Formula; Theory; Remark; Hopping rate per path in the easiest direction at 25 °C [s⁻¹]; Hopping rate per path in the easiest direction at 100 °C [s⁻¹]; Hopping rate per path in the easiest direction at 250 °C [s⁻¹]; Hopping rate per path in the easiest direction at 400 °C [s⁻¹]
S single adatom on wurtzite-structure ZnO (10-10), no adsorbates; transition-state theory on r2SCAN+rVV10; "this method missed its lab check on barriers; assumes that the spin changes freely along the path"; 5.7e-09; 0.00011; 9.4; 5100